{"compound": "α-cristobalite SiO2(101) slab bearing 4.9 single silanols (≡Si-OH) per square nanometer of surface", "system": "band of the Si-O stretch of OH bonded to Si (mixed with the motion of the slab's own bonds; the higher in wavenumber of 2 such; one mode per cell) at the reacting site after the step O-H* + SiH3(NiPr2) → O-SiH3* + HNiPr2, slab model with a cell area of 1.6 nm²", "method": "r²SCAN+rVV10", "remark": "the product may have lower forms", "average bond length for the stretching mode [angstrom]": 1.616, "Cartesian IFC between the bonded atoms in the bond direction [eV/Å²]": 28.8, "relative weight of the specified vibration in the band [%]": 70}
{"compound": "OH-terminated amorphous InGaZnO4 (6.9 OH nm⁻²)", "system": "band of the symmetric Si-Cl stretch of Cl bonded to Si (mixed with the Si-Si stretch of Si bonded to three Cl and Si; the highest in wavenumber of 3 such; one mode per cell) at the reacting site before the step O-H* + O-Si(SiCl3)Cl2* → (O)2Si(SiCl3)Cl* + HCl (earlier: Si2Cl6 binds at O-H and loses Cl as HCl; SiCl3 = trichlorosilyl), slab model with a cell area of 1.2 nm²", "method": "r²SCAN+rVV10", "remark": "one small patch, and a learned potential made the glass", "average bond length for the stretching mode [angstrom]": 2.053, "Cartesian IFC between the bonded atoms in the bond direction [eV/Å²]": 14.1, "relative weight of the specified vibration in the band [%]": 46}
{"compound": "β-Si3N4(0001) covered with NH2 (6.0 nm⁻²) and NH (6.0 nm⁻²)", "system": "band of the symmetric N-H stretch of hydrogen-bonded NH2 bonded to Si (one mode per cell) at the reacting site after the step Ru(dmbd)(CO)3 → Ru(dmbd)(CO)2* + CO (dmbd = 2,3-dimethylbutadiene), slab model with a cell area of 1.5 nm²", "method": "r²SCAN+rVV10", "remark": "the product may have lower forms", "average bond length for the stretching mode [angstrom]": 1.008, "Cartesian IFC between the bonded atoms in the bond direction [eV/Å²]": 42.6, "dHB(H···N/O) [angstrom]": 2.15}
{"compound": "otherwise hydrogen-terminated Si(111) surface", "system": "band of the Si-Si stretch of SiH2 bonded to two Si (mixed with the Si-Si stretch of SiH3 bonded to Si; one mode per cell) at the reacting site after the step Si2H6(g) → Si2H5* + H* (at two neighbouring top atoms (bare Si and bare Si)), slab model with a cell area of 1.2 nm²", "method": "GGA-PBEsol", "remark": "the product may have lower forms", "average bond length for the stretching mode [angstrom]": 2.350}
{"compound": "bare (111)-oriented Ir", "system": "band of the Ir-C stretch of CH3 bonded to Ir (one mode per cell) at the reacting site after the step GaMe3 → GaMe2* + Me*, slab model with a cell area of 1.0 nm²", "method": "GGA-PBEsol", "remark": "the product may have lower forms", "average bond length for the stretching mode [angstrom]": 2.110}
{"compound": "hydroxylated monoclinic HfO2(-111) slab carrying 2.3 bridging and 2.3 terminal OH groups per square nanometer", "system": "band of the O-H stretch of OH bonded to Al and Hf (one mode per cell) at the reacting site after the step O-H* + AlMe3 → O-AlMe2* + CH4, slab model with a cell area of 1.3 nm²", "method": "rev-vdW-DF2", "remark": "the product may have lower forms", "average bond length for the stretching mode [angstrom]": 0.976}